formula & symmetry & case & theory & remark & result \\
\hline
hexagonal lanthanum oxide & P-3m1 & Sn-for-La substitution, charge -2, spin 1/2, about C1 symmetry, nucleus: O with 4 La at 2.34 to 2.58 Å, 3.46 Å from the atom with the most spin & r2SCAN on HSE06 geometries & this charge is never the stable one & quadrupole coupling eQVzz/h of ¹⁷O -1.15 MHz; net spin on the atom (in its Voronoi cell) 0.055 electrons \\
the aqueous equilibrium [TaO(C2H4NO2)2(OH)(H2O)] ⇌ [TaO(C2H4NO2)2(OH)2]⁻ + H⁺ & - & ligand, in any protonation state: glycinate & ωB97M-V/SMD//B3LYP-D4 with 12 explicit outer waters & this method missed its lab check; the method's mean absolute error on like measurements is 1.6 log units & pKa at 25 °C 5.0; standard Gibbs energy of reaction at 25 °C 28.3 kJ/mol \\
amorphous Ga-Zn mixed oxide with a molar Ga-to-Zn ratio of 1:1 & - & Zn atom (bonded to 4 O; 2.23 Å from the defect) at interstitial H (charge -1; as a hydroxyl; nearest metals Zn at 2.2 Å, Ga at 2.5 Å, Zn at 2.5 Å, Zn at 2.7 Å and Ga at 3.0 Å) & LAK on r2SCAN geometries & such values missed their lab check; a learned potential made the glass; metals trap two of the electrons & quadrupole coupling C_Q of ⁶⁷Zn 19.0 MHz \\
gas-phase reaction CoCp2 + C6H5OH → Co(OC6H5)Cp + CpH & - & second reactant: a molecular model of a phenolic hydroxyl; surface modeled: an oxidised carbon mask, or a resist & PW6B95-D3(BJ)//ωB97X-D3(BJ) & not checked against measurements; part of the path wasn't followed, so the barrier may be higher & activation enthalpy at 298 K (from separated reactants, doublet path) 94.6 kJ/mol \\
amorphous Ga-Zn oxide (Ga:Zn = 2:1) & - & O atom (bonded to 2 Ga and 1 Zn; 3.98 Å from the defect) at an O vacancy holding two H (charge 0; as two H on metals; the missing O was bonded to 2 Ga and 1 Zn; nearest metals Ga at 1.7 Å, Zn at 1.8 Å, Ga at 2.1 Å, Ga at 3.0 Å and Ga at 3.3 Å) & HSE06 on r2SCAN geometries & such values missed their lab check; a learned potential made the glass & quadrupole coupling C_Q of ¹⁷O 5.86 MHz \\
formation of Si(CH3)3(N(CH3)2) and AlH(CH3)2 by gas-phase ligand metathesis of SiH(CH3)2(N(CH3)2) with Al(CH3)3 & - & - & CCSD(T)//ωB97X-D3(BJ) & not checked against measurements & reaction enthalpy at 298 K -3.3 kJ/mol \\
F-terminated β-Ga2O3(010) (11.6 F/nm²) & - & ligand transfer F* + AlCl(CH3)2 → Cl* + AlF(CH3)2, which hands Cl to a top Ga atom (originally bonded to 3 F and 2 O), A = 1.37 nm² per surface cell & RPBE//r2SCAN+rVV10 & r2SCAN+rVV10 missed its lab check on barriers; a higher saddle may lie on the way; a lower path may exist; a more strongly bound state lies off this path; the ligand ends on another atom; the surface is metastable, as it has a lower form & overall barrier (largest rise from any state to a later one, desorption included) 0.41 eV \\
splitting of surface-bound SiH3N(CH3)2 into adsorbed SiH2N(CH3)2 and one hydrogen adatom on the silicon-terminated (112) face of tetragonal MoSi2 precovered with 19.4 molybdenum atoms per square nanometer & - & lateral cell area: 1.24 nm² & r2SCAN+rVV10//rev-vdW-DF2 & the same calculation in rev-vdW-DF2 missed its lab check on clean surfaces' barriers; the surface itself rearranges; the layer rearranges into a lower form than its reference; an adsorbed state may be short-lived; it may split as it lands; the barrier may be far too high, as the top wasn't joined to the reactant; no saddle, as the path falls straight to the products; further bonds break past the saddle & energy of the proposed path's top above the adsorbed reactant 0.39 eV \\
(100) HfF4 surface & - & ligand transfer F* + Sn(acac)2 → acac* + SnF(acac), which hands acac to a top Hf atom (originally bonded to 6 F), A = 1.52 nm² per surface cell & r2SCAN+rVV10 & - & zero-point correction to the adsorption energy before reaction 0 eV; zero-point correction to the reaction energy (from the separated reactants to the separated products) 0.01 eV \\
entrance-channel complex of the gas-phase Rh(CH2CHCH2)(CO) + SiH2Cl2 → Rh(CH2CHCH2)(SiH2Cl)Cl(CO) oxidative addition & - & S = 0 & r2SCAN-D4//ωB97X-D3(BJ) & not checked against measurements & enthalpy at 298 K relative to the separated reactants -155.8 kJ/mol \\
silicon & - & Au at a substitutional site complexed with Mn at an interstitial site, charge -1, spin 5/2, about C3v symmetry, nucleus: Mn with 9 Si at 2.50 to 2.76 Å and 1 Au at 2.52 Å, part of the defect and with the most spin & r2SCAN on HSE06 geometries & sensitive to the k-mesh & net spin on the atom (in its Voronoi cell) 3.840 electrons \\
CH3C(O)CHC(CH2)O* → CH2C(O)CHC(CH2)O* + H* on Ir(100) & - & - & RPBE//rev-vdW-DF2 & - & activation barrier from the adsorbed reactant 0.66 eV \\